optB88-vdW//rev-vdW-DF2 gives the bond scission of adsorbed MoO(OH)Cl2 that gives MoO2Cl2* and H* on molybdenum (321) (remark: the same calculation in rev-vdW-DF2 missed its lab check) a forward barrier Ea,fwd, referenced to the adsorbed reactant of 0.82 eV.
r²SCAN+rVV10//rev-vdW-DF2 predicts that the elementary step cyclo[C(CH2CH3)(O)CCCHCH]* → cyclo[C(CH2CH3)(O)CCCCH]* + H* on the Ru(10-15) surface (remark: the same calculation in rev-vdW-DF2 missed its lab check) has a forward barrier Ea,fwd, referenced to the adsorbed reactant of 0.77 eV.